DFT results

* nitrogen substituting for oxygen near the interface of amorphous Al2O3 on amorphous InGa3Zn2O8, 0.7 Å from interface 1 in a-Al2O3, coordinated by 3 Al: TASK (remark: one site in one model; a metastable level in HSE06; includes a wider rearrangement of the stack; not converged with the cell's size; an unsure charge correction; its depth differs with its charge; the same calculation in HSE06 missed its lab check) ε(+4/+3) − E_VBM, a-InGa3Zn2O8 1.24 eV
* interstitial O near the interface of amorphous HfO2 on amorphous InGa3Zn2O8, 6.3 Å into the amorphous InGa3Zn2O8 from interface 1, bonded to 1 Ga + 1 O at charge +1, bonded to 1 Ga + 1 In + 2 Zn at charge -2: HSE06 (remark: one site in one model; one charge is only metastable; the glass itself may hold the carrier; includes a wider rearrangement of the stack; the defect moves or rebonds away from this site; not converged with the cell's size; its depth differs with its charge; this method missed its lab check) ε(0/-1) − E_VBM, a-InGa3Zn2O8 2.90 eV, E_CBM(a-InGa3Zn2O8) − ε(0/-1) -0.04 eV, ε(0/-1) − E_VBM, a-HfO2 2.53 eV, E_CBM(a-HfO2) − ε(0/-1) 3.03 eV